Sc2Pd3Au4 (space group C2/m) | GGA-PBEsol | enthalpy of formation -0.7 eV per atom
hexagonal TiO (titanium monoxide) (space group P-62m), biaxially strained by +0.75% in the (0001) plane | GGA-PBEsol | computed band gap 0.0 eV